CH2CCH2 adsorbed on Al/Cu-terminated η2-CuAl(001) (axes b < c < a); r²SCAN+rVV10//rev-vdW-DF2 (remark: the same calculation in rev-vdW-DF2 missed its lab check); adsorption energy (negative if bound): -2.46 eV; formation energy (against CH4(g) and H2(g)): 2.74 eV